Calculated properties

4H-SiC (P63mc), O on C's site next to S on C's site, 4H polytype, charge +1, spin 1/2, on the hexagonal site of C and the hexagonal site of C, about C1 symmetry, nucleus: Si with 1 O at 1.77 Å and 3 C at 1.84 to 1.88 Å, 3.22 Å from the atom with the most spin by r2SCAN on HSE06 geometries (remark: probably depends on the cell's size; sensitive to the k-mesh) -> integrated spin magnetization in the atom's Voronoi volume 0.012 electrons
zinc-blende GaAs, pair made of a H interstitial defect and substitutional Sn on the Ga site, charge +1, spin 1/2, about C3v symmetry, nucleus: Sn with 4 As at 2.60 to 2.95 Å, part of the defect and with the most spin by DD-PBE0 on HSE06 geometries (remark: this charge is never the stable one) -> integrated spin magnetization in the atom's Voronoi volume 0.293 electrons
baddeleyite-type HfO2, pair made of a Li interstitial defect and substitutional Ca on the Hf site, charge 0, spin 1/2, about C1 symmetry, nucleus: Hf with 7 O at 2.05 to 2.20 Å, 3.52 Å from the atom with the most spin by PBEsol on HSE06 geometries (remark: this charge is never the stable one) -> integrated spin magnetization in the atom's Voronoi volume -0.003 electrons
HfSiO4 (I41/amd), Si on Hf's site next to a vacancy of Hf, charge -1, spin 1/2, about C1 symmetry, nucleus: Si with 4 O at 1.59 to 1.67 Å, part of the defect, 3.94 Å from the atom with the most spin by r2SCAN on HSE06 geometries -> integrated spin magnetization in the atom's Voronoi volume 0.000 electrons
HfZrO4 (Pc), F on O's site next to F on O's site, polar orthorhombic phase, Hf and Zr in alternate (001) planes, charge +1, spin 1/2, on the O site with 1 Hf and 2 Zr at a mean 2.11 Å and the O site with 2 Hf and 1 Zr at a mean 2.11 Å, about C1 symmetry, nucleus: F with 2 Hf at 2.14 to 2.28 Å and 1 Zr at 2.33 Å, part of the defect, 2.33 Å from the atom with the most spin by PBEsol on HSE06 geometries (remark: this charge is never the stable one) -> integrated spin magnetization in the atom's Voronoi volume 0.008 electrons
diamond-cubic Ge (Fd-3m), As on Ge's site next to a vacancy of Ge, at the measured lattice, charge 0, spin 1/2, about Cs symmetry, nucleus: Ge with 4 Ge at 2.44 to 2.48 Å, 2.48 Å from the atom with the most spin, mean of 2 alike by PBEsol on HSE06 geometries (remark: probably depends on the cell's size; sensitive to the k-mesh) -> integrated spin magnetization in the atom's Voronoi volume 0.037 electrons
cassiterite (SnO2), substitutional S on the O site, charge +1, spin 1/2, about C2v symmetry, nucleus: Sn with 6 O at 2.06 to 2.10 Å, 3.75 Å from the atom with the most spin, mean of 2 alike by DD-PBE0 on HSE06 geometries (remark: this charge is never the stable one) -> integrated spin magnetization in the atom's Voronoi volume 0.000 electrons
monoclinic ZrO2, pair made of a missing O atom and substitutional Mg on the Zr site, charge -1, spin 1/2, on the O site with 3 Zr at a mean 2.09 Å, about C1 symmetry, nucleus: Zr with 6 O at 2.05 to 2.26 Å, 3.43 Å from the atom with the most spin by PBEsol on HSE06 geometries -> integrated spin magnetization in the atom's Voronoi volume 0.250 electrons
hexagonal La2O3 (P-3m1), F on O's site next to a vacancy of O, charge -1, spin 1, on the O site with 6 La at a mean 2.73 Å and the O site with 4 La at a mean 2.39 Å, about Cs symmetry, nucleus: La with 6 O at 2.31 to 2.75 Å and 1 F at 2.93 Å, 3.71 Å from the atom with the most spin by DD-PBE0 on HSE06 geometries -> integrated spin magnetization in the atom's Voronoi volume 0.131 electrons
C-type Y2O3, pair made of substitutional Ge on the Y site and substitutional F on the O site, charge -1, spin 1/2, on the Y site with 6 O at a mean 2.28 Å, about C1 symmetry, nucleus: Y with 6 O at 2.28 to 2.32 Å, 3.29 Å from the atom with the most spin by r2SCAN on HSE06 geometries -> integrated spin magnetization in the atom's Voronoi volume 0.051 electrons
tetragonal SrTiO3, substitutional Tc on the Ti site, charge -1, spin 1, about C2h symmetry, nucleus: Ti with 6 O at 1.87 to 2.00 Å, 3.88 Å from the atom with the most spin, mean of 2 alike by DFT-HSE06 (remark: some of the distortion may be the host's own) -> integrated spin magnetization in the atom's Voronoi volume -0.043 electrons, atomic s spin population ρs (PAW sphere) -0.001 electrons, spin-up minus spin-down p occupation in the atom's PAW sphere -0.001 electrons, d-projected spin magnetization within the atom's PAW sphere -0.043 electrons
cubic InP (F-43m, #216), pair made of substitutional Cd on the In site and substitutional C on the P site, charge -1, spin 1/2, about C3v symmetry, nucleus: In with 4 P at 2.55 to 2.56 Å, 4.68 Å from the atom with the most spin, mean of 3 alike by r2SCAN on HSE06 geometries -> integrated spin magnetization in the atom's Voronoi volume -0.001 electrons